Computed values

gaseous Mo(CO)5(CNMe), name: pentacarbonyl(methyl isocyanide)molybdenum; G0W0@ωB97X-D3(BJ)//ωB97X-D3(BJ) (remark: not checked against measurements); negative of the energy of occupied level 1 relative to vacuum, counted from the highest, degenerate levels grouped 7.5 eV; negative of the energy of occupied level 2 relative to vacuum, counted from the highest, degenerate levels grouped 7.7 eV; negative of the energy of occupied level 3 relative to vacuum, counted from the highest, degenerate levels grouped 12.9 eV; negative of the energy of occupied level 4 relative to vacuum, counted from the highest, degenerate levels grouped 13.0 eV; negative of the energy of occupied level 5 relative to vacuum, counted from the highest, degenerate levels grouped 13.5 eV; negative of the energy of occupied level 6 relative to vacuum, counted from the highest, degenerate levels grouped 14.5 eV
gaseous InH(OEt), name: ethoxohydridoindium; G0W0@ωB97X-D3(BJ)//ωB97X-D3(BJ) (remark: not checked against measurements); negative of the energy of occupied level 1 relative to vacuum, counted from the highest, degenerate levels grouped 7.9 eV; negative of the energy of occupied level 2 relative to vacuum, counted from the highest, degenerate levels grouped 9.8 eV; negative of the energy of occupied level 3 relative to vacuum, counted from the highest, degenerate levels grouped 10.5 eV; negative of the energy of occupied level 4 relative to vacuum, counted from the highest, degenerate levels grouped 11.8 eV; negative of the energy of occupied level 5 relative to vacuum, counted from the highest, degenerate levels grouped 12.5 eV; negative of the energy of occupied level 6 relative to vacuum, counted from the highest, degenerate levels grouped 13.1 eV
gaseous ScCl3(OMe2), name: trichloro(dimethyl ether)scandium; G0W0@ωB97X-D3(BJ)//ωB97X-D3(BJ) (remark: not checked against measurements); negative of the energy of occupied level 1 relative to vacuum, counted from the highest, degenerate levels grouped 11.1 eV; negative of the energy of occupied level 2 relative to vacuum, counted from the highest, degenerate levels grouped 11.5 eV; negative of the energy of occupied level 3 relative to vacuum, counted from the highest, degenerate levels grouped 11.7 eV; negative of the energy of occupied level 4 relative to vacuum, counted from the highest, degenerate levels grouped 12.1 eV; negative of the energy of occupied level 5 relative to vacuum, counted from the highest, degenerate levels grouped 12.7 eV; negative of the energy of occupied level 6 relative to vacuum, counted from the highest, degenerate levels grouped 12.8 eV
gaseous SiF(OH)2, name: fluorodihydroxosilicon; G0W0@ωB97X-D3(BJ)//ωB97X-D3(BJ) (remark: not checked against measurements); negative of the energy of occupied level 1 relative to vacuum, counted from the highest, degenerate levels grouped 9.2 eV; negative of the energy of occupied level 2 relative to vacuum, counted from the highest, degenerate levels grouped 13.0 eV; negative of the energy of occupied level 3 relative to vacuum, counted from the highest, degenerate levels grouped 13.3 eV; negative of the energy of occupied level 4 relative to vacuum, counted from the highest, degenerate levels grouped 14.3 eV; negative of the energy of occupied level 5 relative to vacuum, counted from the highest, degenerate levels grouped 14.9 eV; negative of the energy of occupied level 6 relative to vacuum, counted from the highest, degenerate levels grouped 15.9 eV
gaseous Hf(OMe)3, name: trimethoxohafnium; G0W0@ωB97X-D3(BJ)//ωB97X-D3(BJ) (remark: not checked against measurements); negative of the energy of occupied level 1 relative to vacuum, counted from the highest, degenerate levels grouped 6.2 eV; negative of the energy of occupied level 2 relative to vacuum, counted from the highest, degenerate levels grouped 10.3 eV; negative of the energy of occupied level 3 relative to vacuum, counted from the highest, degenerate levels grouped 10.8 eV; negative of the energy of occupied level 4 relative to vacuum, counted from the highest, degenerate levels grouped 15.0 eV; negative of the energy of occupied level 5 relative to vacuum, counted from the highest, degenerate levels grouped 15.3 eV; negative of the energy of occupied level 6 relative to vacuum, counted from the highest, degenerate levels grouped 15.4 eV
gaseous WF3Cl3, name: trichlorotrifluorotungsten; G0W0@ωB97X-D3(BJ)//ωB97X-D3(BJ) (remark: not checked against measurements); negative of the energy of occupied level 1 relative to vacuum, counted from the highest, degenerate levels grouped 11.9 eV; negative of the energy of occupied level 2 relative to vacuum, counted from the highest, degenerate levels grouped 12.5 eV; negative of the energy of occupied level 3 relative to vacuum, counted from the highest, degenerate levels grouped 12.6 eV; negative of the energy of occupied level 4 relative to vacuum, counted from the highest, degenerate levels grouped 12.9 eV; negative of the energy of occupied level 5 relative to vacuum, counted from the highest, degenerate levels grouped 13.0 eV; negative of the energy of occupied level 6 relative to vacuum, counted from the highest, degenerate levels grouped 14.0 eV
gaseous SOCl, name: chlorooxosulfur; G0W0@ωB97X-D3(BJ)//ωB97X-D3(BJ) (remark: not checked against measurements); negative of the energy of occupied level 1 relative to vacuum, counted from the highest, degenerate levels grouped 9.9 eV; negative of the energy of occupied level 2 relative to vacuum, counted from the highest, degenerate levels grouped 11.9 eV; negative of the energy of occupied level 3 relative to vacuum, counted from the highest, degenerate levels grouped 12.3 eV; negative of the energy of occupied level 4 relative to vacuum, counted from the highest, degenerate levels grouped 12.4 eV; negative of the energy of occupied level 5 relative to vacuum, counted from the highest, degenerate levels grouped 12.6 eV; negative of the energy of occupied level 6 relative to vacuum, counted from the highest, degenerate levels grouped 13.1 eV
gaseous S(OEt)2, name: diethoxosulfur; G0W0@ωB97X-D3(BJ)//ωB97X-D3(BJ); negative of the energy of occupied level 1 relative to vacuum, counted from the highest, degenerate levels grouped 8.7 eV; negative of the energy of occupied level 2 relative to vacuum, counted from the highest, degenerate levels grouped 11.0 eV; negative of the energy of occupied level 3 relative to vacuum, counted from the highest, degenerate levels grouped 12.6 eV; negative of the energy of occupied level 4 relative to vacuum, counted from the highest, degenerate levels grouped 12.6 eV; negative of the energy of occupied level 5 relative to vacuum, counted from the highest, degenerate levels grouped 13.4 eV; negative of the energy of occupied level 6 relative to vacuum, counted from the highest, degenerate levels grouped 14.1 eV
gaseous TiCl4(OMe2), name: tetrachloro(dimethyl ether)titanium; G0W0@ωB97X-D3(BJ)//ωB97X-D3(BJ) (remark: not checked against measurements); negative of the energy of occupied level 1 relative to vacuum, counted from the highest, degenerate levels grouped 11.0 eV; negative of the energy of occupied level 2 relative to vacuum, counted from the highest, degenerate levels grouped 11.4 eV; negative of the energy of occupied level 3 relative to vacuum, counted from the highest, degenerate levels grouped 11.5 eV; negative of the energy of occupied level 4 relative to vacuum, counted from the highest, degenerate levels grouped 11.8 eV; negative of the energy of occupied level 5 relative to vacuum, counted from the highest, degenerate levels grouped 12.3 eV; negative of the energy of occupied level 6 relative to vacuum, counted from the highest, degenerate levels grouped 12.7 eV
gaseous Mo(NtBu)2(NH2)2, name: diamidobis(tert-butylimido)molybdenum; G0W0@ωB97X-D3(BJ)//ωB97X-D3(BJ) (remark: not checked against measurements); negative of the energy of occupied level 1 relative to vacuum, counted from the highest, degenerate levels grouped 8.1 eV; negative of the energy of occupied level 2 relative to vacuum, counted from the highest, degenerate levels grouped 8.7 eV; negative of the energy of occupied level 3 relative to vacuum, counted from the highest, degenerate levels grouped 9.1 eV; negative of the energy of occupied level 4 relative to vacuum, counted from the highest, degenerate levels grouped 9.9 eV; negative of the energy of occupied level 5 relative to vacuum, counted from the highest, degenerate levels grouped 10.7 eV; negative of the energy of occupied level 6 relative to vacuum, counted from the highest, degenerate levels grouped 11.8 eV
gaseous TaFCl4, name: tetrachlorofluorotantalum; G0W0@ωB97X-D3(BJ)//ωB97X-D3(BJ) (remark: not checked against measurements); negative of the energy of occupied level 1 relative to vacuum, counted from the highest, degenerate levels grouped 11.7 eV; negative of the energy of occupied level 2 relative to vacuum, counted from the highest, degenerate levels grouped 12.5 eV; negative of the energy of occupied level 3 relative to vacuum, counted from the highest, degenerate levels grouped 12.6 eV; negative of the energy of occupied level 4 relative to vacuum, counted from the highest, degenerate levels grouped 12.9 eV; negative of the energy of occupied level 5 relative to vacuum, counted from the highest, degenerate levels grouped 13.5 eV; negative of the energy of occupied level 6 relative to vacuum, counted from the highest, degenerate levels grouped 13.6 eV
gaseous WO2Cl, name: chlorodioxotungsten; G0W0@ωB97X-D3(BJ)//ωB97X-D3(BJ) (remark: not checked against measurements); negative of the energy of occupied level 1 relative to vacuum, counted from the highest, degenerate levels grouped 10.0 eV; negative of the energy of occupied level 2 relative to vacuum, counted from the highest, degenerate levels grouped 11.9 eV; negative of the energy of occupied level 3 relative to vacuum, counted from the highest, degenerate levels grouped 12.6 eV; negative of the energy of occupied level 4 relative to vacuum, counted from the highest, degenerate levels grouped 12.6 eV; negative of the energy of occupied level 5 relative to vacuum, counted from the highest, degenerate levels grouped 12.8 eV; negative of the energy of occupied level 6 relative to vacuum, counted from the highest, degenerate levels grouped 12.9 eV
gaseous RuCl2(NH2), name: amidodichlororuthenium; G0W0@ωB97X-D3(BJ)//ωB97X-D3(BJ) (remark: not checked against measurements); negative of the energy of occupied level 1 relative to vacuum, counted from the highest, degenerate levels grouped 8.8 eV; negative of the energy of occupied level 2 relative to vacuum, counted from the highest, degenerate levels grouped 9.1 eV; negative of the energy of occupied level 3 relative to vacuum, counted from the highest, degenerate levels grouped 9.5 eV; negative of the energy of occupied level 4 relative to vacuum, counted from the highest, degenerate levels grouped 9.8 eV; negative of the energy of occupied level 5 relative to vacuum, counted from the highest, degenerate levels grouped 11.0 eV; negative of the energy of occupied level 6 relative to vacuum, counted from the highest, degenerate levels grouped 11.8 eV
gaseous SiH2F, name: fluorosilyl radical; G0W0@ωB97X-D3(BJ)//ωB97X-D3(BJ) (remark: not checked against measurements); negative of the energy of occupied level 1 relative to vacuum, counted from the highest, degenerate levels grouped 9.3 eV; negative of the energy of occupied level 2 relative to vacuum, counted from the highest, degenerate levels grouped 12.8 eV; negative of the energy of occupied level 3 relative to vacuum, counted from the highest, degenerate levels grouped 13.2 eV; negative of the energy of occupied level 4 relative to vacuum, counted from the highest, degenerate levels grouped 15.5 eV; negative of the energy of occupied level 5 relative to vacuum, counted from the highest, degenerate levels grouped 16.1 eV; negative of the energy of occupied level 6 relative to vacuum, counted from the highest, degenerate levels grouped 16.4 eV
gaseous Mo(cod)(CO)3, name: tricarbonyl(1,5-cyclooctadiene)molybdenum; G0W0@ωB97X-D3(BJ)//ωB97X-D3(BJ) (remark: not checked against measurements); negative of the energy of occupied level 1 relative to vacuum, counted from the highest, degenerate levels grouped 7.0 eV; negative of the energy of occupied level 2 relative to vacuum, counted from the highest, degenerate levels grouped 7.4 eV; negative of the energy of occupied level 3 relative to vacuum, counted from the highest, degenerate levels grouped 10.0 eV; negative of the energy of occupied level 4 relative to vacuum, counted from the highest, degenerate levels grouped 11.9 eV; negative of the energy of occupied level 5 relative to vacuum, counted from the highest, degenerate levels grouped 12.4 eV; negative of the energy of occupied level 6 relative to vacuum, counted from the highest, degenerate levels grouped 13.1 eV
gaseous SnCl(NMe2)2, name: chlorobis(dimethylamido)tin; G0W0@ωB97X-D3(BJ)//ωB97X-D3(BJ) (remark: not checked against measurements); negative of the energy of occupied level 1 relative to vacuum, counted from the highest, degenerate levels grouped 7.8 eV; negative of the energy of occupied level 2 relative to vacuum, counted from the highest, degenerate levels grouped 8.0 eV; negative of the energy of occupied level 3 relative to vacuum, counted from the highest, degenerate levels grouped 8.8 eV; negative of the energy of occupied level 4 relative to vacuum, counted from the highest, degenerate levels grouped 8.9 eV; negative of the energy of occupied level 5 relative to vacuum, counted from the highest, degenerate levels grouped 9.7 eV; negative of the energy of occupied level 6 relative to vacuum, counted from the highest, degenerate levels grouped 10.9 eV